First-principles data

VSiSb in P4/nmm was studied in PBE, where its shear modulus equals 104 GPa and its Young's modulus equals 246 GPa.
Within PBE+U, CrVO₃F in #38 is found to have a formation energy of -2.56 eV/atom.
CsCuF4 in P-62m was studied in r2SCAN, where its calculated least direct gap equals 1.39 eV.
SrCoRh₂O₆ in #149 was studied in r2SCAN+U (remark: the magnetic order is undecided), where its largest atomic moment equals 0.35 μB, its magnetisation equals 0.00 T, its size of the spin polarisation at Fermi level equals 0.0 % and its lead of parallel spins over the best other order equals -1 meV per magnetic atom.